compound  space group  case  functional  result
monoclinic Cu₅Mg  C2/m  -  LDA (VWN)  N(E) within ~0.2 eV of E_F 0.315 states/eV per atom
rhombohedral Cu₆Pt  R-3m  Ag_Pt center, 1 in 4  r2SCAN  a 4.092 Å; lattice parameter c 17.64 Å; mean dopant-site bond length (CN = 8) 2.555 Å; relative change in volume per atom 0.474 %
monoclinic Ni₄CoFe  Pm  -  r2SCAN  N(E) within ~0.4 eV of E_F 0.681 states/eV per atom; DOS spin polarization near E_F -60.17 %; largest local spin magnetic moment μ_spin 3.092 μ_B
tetragonal Ir₆ZrHf  P4/mmm  vanadium-on-Zr substitution, 1 in 4  r2SCAN  ΔE_sub 1.15 eV